Crystal & Symmetry & Case & Functional & Remark & Result \\
\hline
bare monoclinic HfO2(-111) & - & C atom (in C2H3O2; bonded to 2 O and C) of reacted acetic acid (split into C2H3O2 (on Hf) and H (on O)), coverage 0.76 per nm² & r2SCAN ΔSCF on r2SCAN+rVV10 geometries & its lab check passed, but had no case like this; other products may be lower; less sure, as electrons probably drifted into a level that the hole pulls down & C 1s core-electron binding energy (CEBE) from the adsorbate-free substrate's vacuum level on a scale anchored to one measured line 293.99 eV \\
amorphous InGaZnO4 & - & Ga atom (neighbours O at 1.86, 1.90 and 1.90 Å; H at 1.54 Å; nearest metal Ga at 3.16 Å; 1.54 Å from the defect) at an O vacancy holding one H (charge -1; as H on metal; the missing O was bonded to 1 In and 2 Ga; nearest metals Ga at 1.5 Å, Zn at 1.6 Å, Zn at 2.3 Å, Ga at 2.5 Å and Ga at 3.0 Å) & HSE06 on r2SCAN geometries & such values missed their lab check; a learned potential made the glass; metals trap two of the electrons, and in HSE06 such forms are almost never as stable as charge +1 & NQCC C_Q for Ga-71 -27.7 MHz; η$_{Q}$ 0.34 \\
CCHC(C)O(a) → CCC(C)O(a) + H(a) on the Mo(110) facet & - & - & r2SCAN+rVV10//rev-vdW-DF2 & not checked against measurements & reaction energy for separately adsorbed reactants and products -0.04 eV \\
an extra Ga atom in hydrogenated amorphous silicon carbonitride (SiCN:H) with 21% H & - & charge 0, mean over cells & r2SCAN+rVV10 on r2SCAN geometries & not checked against measurements; the glass is a bond-switching model; charge or spin leaves the guest in some cells; the guest binds to a flaw of the glass in some cells & E$_{m}$ (10 Å, from lowest-energy site) 3.48 eV \\
OH-terminated α-cristobalite SiO$_{2}$(101) bearing 4.9 single Si–OH groups per square nanometer & - & C atom (in C12H31AlN3; bonded to 3 H and C; 1.8 Å above the adsorbate-free surface's top heavy atom; one of 3 alike) of reacted Al(NEt2)3 (turned into C12H31AlN3 (with H from the slab, on O)), coverage 0.61 × 10¹⁴ cm⁻² & r2SCAN on r2SCAN+rVV10 geometries & other products may be lower & atoms-in-molecules (AIM) charge on C in the ground state -0.03 e; Bader charge on core-ionised C, counting the hole's positive charge -1.13 e; adsorbate Bader electron gain in the core-hole state (overstates charge transfer) 0.05; range (max − min) of C 1s shifts over like atoms in the initial-state approximation 0.16 eV \\
reaction Ta((CH3)3CN)* → Ta(CH3C(CH2)(CH3)N)* + H* on Al-terminated Al3Ta(110) & - & - & r2SCAN+rVV10//rev-vdW-DF2 & the same calculation in rev-vdW-DF2 missed its lab check; the barrier may be too low, as DFT didn't follow the whole path & forward activation barrier from the adsorbed reactant 0.89 eV \\
α-aluminum(III) oxide & R$\bar{3}$c, #167 & Sb on the Al site, charge -2, atom: Al with 6 O at 1.88 to 2.21 Å, 2.7 Å from the defect & r2SCAN ΔSCF & such values missed their lab check, which had only other elements & initial-state contribution to the Al 2p core-level shift relative to the perfect crystal -0.45 eV \\
amorphous InGaO_x (In/Ga = 3/1) & - & O atom (bonded to 4 In at 2.18 to 2.32 Å), quenched, defect-free, sample ID 2 & r2SCAN with semicore states & such values missed their lab check; a learned potential made the glass & nuclear quadrupole coupling constant C_Q of ¹⁷O 3.41 MHz \\
HF* → F* + H* on Ir(211) & - & - & r2SCAN+rVV10//rev-vdW-DF2 & the same calculation in rev-vdW-DF2 missed its lab check & forward activation barrier from the adsorbed reactant 0.32 eV; apparent activation barrier, referenced to the gas-phase reactant -0.07 eV \\
zinc-blende GaP & F-43m & Ta on Ga's site & r2SCAN with HSE06 band edges & - & zero-phonon line energy E$_{ZPL}$ for capture of an electron by the defect with charge +1 1.46 eV; lattice relaxation energy for electron capture by the +1 charge state 0.14 eV; average phonon energy ⟨ħω⟩ for electron trapping at a defect of charge +1 30 meV; lower-bound estimate of the Huang–Rhys parameter S for electron trapping in charge state +1 4.8; classical electron capture barrier ΔE$_{b}$ (initial charge +1) 2.99 eV; PL band width W(300 K) for electron capture by the +1 state 0.21 eV \\
Ca$_{7}$N$_{2}$Tl$_{3}$ & Cmmm, #65 & geometry optimized at the r²SCAN level, axis convention c < a < b & PBEsol + Boltzmann transport with a constant mean free path & the same calculation in r2SCAN missed its lab check; a component's sign depends on the scattering that is assumed; may not be converged; so anisotropic that a polycrystal's value can lie far from the mean & 295 K ordinary Hall coeff. (low field, B along a, − for electrons, + for holes) -0.689 ×10⁻¹⁰ m³/C; low-field Hall coefficient R$_{0}$ for H ∥ b at T = 295 K 0.865 ×10⁻¹⁰ m³/C; low-field ordinary Hall coeff. (295 K, B ∥ c, n-type negative) 14.7 ×10⁻¹⁰ m³/C; ordinary Hall effect (OHE) coefficient averaged over orientations at 295 K (weak field, negative for electrons) 4.96 ×10⁻¹⁰ m³/C \\
[Al(C$_{6}$H$_{4}$O$_{2}$)(H$_{2}$O)$_{4}$]⁺(aq) & - & octahedral, singlet, ligand bound by 2 phenolic O; ligand, in any protonation state: catecholate & ωB97M-V/SMD//B3LYP-D4 with no outer waters & - & HOMO energy -7.624 eV; LUMO eigenvalue (state may have diffuse character) 0.406 eV; implicit solvation energy -430.2 kJ/mol; dipole moment about the center of mass 20.86 D \\
non-crystalline SiOCN with 11 atom % H (represented by Si$_{40}$O$_{40}$N$_{18}$C$_{10}$H$_{14}$) & - & one Kr atom, in the ring of 9 Si, 2 C, 4 N and 3 O atoms forming one cell's bottleneck, centered 1.82 Å from the closest atom of the undeformed glass, with a closest contact of 2.44 Å between Kr and H & transition-state theory on r2SCAN+rVV10 & not checked against measurements; the glass is a bond-switching model; may hold only below about 10^4 Pa; uncertain by an order of magnitude or more; a real film may be far more permeable & log10 of that cell's dilute-gas permeability in mol/(m s Pa) at 25 °C -43.8 \\
α-Ga2O3 & R-3c & Ti on Ga's site, charge +1, no free-carrier scattering, 1e20 defects/cm³ & PBEsol (partly with r2SCAN force constants) + T-matrix and Boltzmann transport & the same calculation in r2SCAN missed its lab check on dopants that give free carriers & average phonon-defect relaxation rate 1/τ at 1.5 THz, mass mismatch only 0.027 ns⁻¹; average phonon-defect relaxation rate 1/τ at 2 THz, mass mismatch only 0.092 ns⁻¹; average phonon-defect relaxation rate 1/τ at 3 THz, mass mismatch only 0.62 ns⁻¹; average phonon-defect relaxation rate 1/τ at 4 THz, mass mismatch only 4.0 ns⁻¹; average phonon-defect relaxation rate 1/τ at 6 THz, mass mismatch only 11 ns⁻¹; average phonon-defect relaxation rate 1/τ at 8 THz, mass mismatch only 15 ns⁻¹ \\
Ne + Ir system (two neutral atoms in free space) & - & lowest unrestricted SCF solution located & scalar-relativistic MP2 & unlike r2SCAN's & twice the total spin projection (2S_z) at 1.8 Å 3 \\
AlH3Cl adsorbed on Rh(111) & - & - & rev-vdW-DF2 & this method missed its lab check & formation energy relative to Al(s), HCl(g) and H$_{2}$(g) -4.26 eV \\
amorphous In-Ga-Zn oxide (In:Ga:Zn = 4:2:3) & - & O atom (bonded to 2 In and 1 Zn; to 3 In and 1 Zn without the defect; 2.57 Å from the defect) at an O vacancy holding one H (charge -1; as H on metal; the missing O was bonded to 1 In, 1 Ga and 2 Zn; nearest metals Ga at 1.7 Å, Zn at 2.1 Å, In at 2.5 Å, Zn at 2.9 Å and Zn at 3.5 Å) & LAK on r2SCAN geometries & such values missed their lab check; a learned potential made the glass; it may ionize in a larger cell; metals trap two of the electrons, and in HSE06 such forms are almost never as stable as charge +1 & nuclear quadrupole coupling constant C_Q of ¹⁷O 4.13 MHz \\
intermediate in the aqueous cleavage of the Si-Si bond of SiH2(SiH3)-SiH3 (a cluster model of silicon) by water (helped by F⁻) & - & 3 further explicit waters, etchant at 1 mol/L, direct path with no adduct; at this point: with the bond broken and a new group on the center & B3LYP-D4/C-PCM & - & Si(central)–Si(leaving) bond length 4.083 Å; d(Si–O) of the new bond 1.665 Å; entering group–reaction centre–leaving group bond angle 48 deg \\
reaction WH2Cp2* + H* → WH2(Cp)* + CpH* on W(110) & - & - & harmonic transition-state theory on r2SCAN+rVV10//rev-vdW-DF2 & the same calculation in rev-vdW-DF2 missed its lab check on barriers; the barrier may be far too high, as the path may not begin at the reactant's lowest pose; only an estimate, as no saddle converged & lg(k$_{f}$/s⁻¹) at 200 °C, site-normalised, unit coverages -5.1; lg(k$_{f}$/s⁻¹) at 300 °C, site-normalised, unit coverages -2.0; lg(k$_{f}$/s⁻¹) at 400 °C, site-normalised, unit coverages 0.2; log10(k$_{rev}$/s⁻¹) at 300 °C, per site at unit coverages 0.8 \\
H-terminated Ge(111) (one H per surface Ge atom) & - & etch step (*Ge)GeHCl2 + HF(g) → *GeH + GeHCl2F(g) (HF breaking the last Ge-Ge back bond), 1.25 nm² supercell & HSE06-D3(BJ)//r2SCAN+rVV10 & r2SCAN+rVV10 missed its lab check on barriers & activation barrier relative to the adsorbed reactants 2.22 eV; E$_{TS}$ (relative to separated reactants) 1.98 eV; reverse activation barrier with respect to the adsorbed final state 1.81 eV \\
amorphous multicomponent oxide with In, Ga and Zn cations in a mole ratio of 2:1:1 & - & O atom (bonded to 3 In and 1 Ga at 1.91 to 2.40 Å), quenched, defect-free, sample ID 1 & LAK on r2SCAN geometries & such values missed their lab check; a learned potential made the glass & nuclear quadrupole coupling constant C_Q of ¹⁷O 2.78 MHz \\
gas-phase reaction BH3 + HF → BH2F + H2 & - & - & r2SCAN-D4//PBE0-D3(BJ) & not checked against measurements; the barrier from the reactants' complex may be much higher & single-step enthalpy barrier at 298 K from separated reactants 13.5 kJ/mol \\
gas-phase reaction ZrF4 + H2O → ZrF3(OH) + HF & - & - & PBE0-D3(BJ) & not checked against measurements & enthalpy of reaction at 298 K 42.4 kJ/mol; reaction entropy at 298 K and 1 bar 14 J/(mol K) \\
gas-phase dissociation Hmmp → CH3OCHC(CH3)2OH + H & - & parent molecule: 1-methoxy-2-methyl-2-propanol & B2GP-PLYP-D3(BJ)//ωB97X-D3(BJ) & not checked against measurements & ΔE$_{diss}$(0 K) 4.00 eV \\
x = 1.75 composition of a-SiOₓ modeled by Si$_{40}$O$_{70}$ & - & reaction Si-O + H2O → Si-OH + H-O of one molecule with one Si-O bond, at one 1.64 Å bond picked for a low transition state and for a low product, with the attacked Si bonded to 3 O and 1 Si, and the leaving O to 2 Si at an angle of 139° to the bond & PBE0-D3(BJ) on r2SCAN+rVV10 geometries & the glass is a bond-switching model & calculated zone-center band gap of the bare supercell before adding the molecule 6.37 eV; calculated zone-center band gap of the supercell with the intact molecule next to the reaction site 6.37 eV; calculated zone-center band gap of the transition-state supercell 6.33 eV; calculated E$_{g}$(Γ) of the product cell 6.43 eV \\
N + Mo system (two neutral atoms in free space) & - & lowest unrestricted SCF solution located & scalar-relativistic Hartree-Fock & unlike r2SCAN's & twice the total spin projection (2S_z) at 0.7 Å 3; twice the total spin projection (2S_z) at 0.8 Å 3 \\
Ga$_{2}$Ni$_{6}$Y$_{3}$ & Im$\bar{3}$m, #229 & r2SCAN lattice parameters and atomic positions & r2SCAN + SOC & - & G/A (ballistic) across (001) 0.286 ×10¹⁵ S/m²; G/A (ballistic) across (110) 0.291 ×10¹⁵ S/m²; G/A (ballistic) across (111) 0.294 ×10¹⁵ S/m² \\
InGaZnO$_{4}$:Mg (R3m, 11.1% substitution on the Zn site, [Mg] = 1.4×10²¹ cm⁻³) & - & ordered uncharged dopants in a crystal with separate gallium and zinc layers, r2SCAN-optimized lattice of the undoped material, spin-orbit effects ignored & r2SCAN & not checked against measurements & VBM shift upon doping, with host-core alignment -0.064 eV; Bloch character retained by the valence band edge 92 %; Mg character of the VBM 0.2 %; conduction-band shift ΔE$_{c}$ relative to the undoped crystal, aligned at the host cores 0.038 eV; fraction of spectral weight preserved at the conduction band edge 100 %; projection of the CBM state onto Mg 0.4 % \\
gaseous GeHI2⁺ & - & singlet, cation of: diiodogermyl radical & ωB97X-D3(BJ) & - & Ge–H interatomic distance 1.522 Å; germanium–iodine distance (centre to ligand) 2.376 Å; smallest H–Ge–I bond angle 119 deg; largest H–Ge–I bond angle 120 deg; angle I-Ge-I 121 deg \\
gas-phase reaction SnMe3(NH2) → SnMe3 + NH2 & - & - & r2SCAN-D4//PBE0-D3(BJ) & not checked against measurements & BDE_298 301.5 kJ/mol \\
copper (Cu) & Fm$\bar{3}$m, #225 & Si-Cl pair (Si on Cu's site and Cl on Cu's site), supercell of 108 sites, pair distance 4.53 Å, ideal sites 4.37 Å apart, 2 shared host neighbours & r2SCAN & this method missed its lab check on indium's pairs in Cu and Ag & E$_{bind}$ (> 0 attractive, < 0 repulsive) -0.047 eV \\
elemental silicon (Si) & - & interstitial Hf atom, charge +2, spin 1, about C3v symmetry, nucleus: Si with 4 Si at 2.33 to 2.36 Å, 4.85 Å from the atom with the most spin, mean of 3 alike & HSE06 & the ground state is unsure & Voronoi spin population of the atom 0.011 electrons; s-orbital spin population in the atom's PAW sphere 0.002 electrons; l = 1 component of the spin population in the atom's PAW sphere 0.002 electrons; d-projected spin magnetization within the atom's PAW sphere 0.001 electrons \\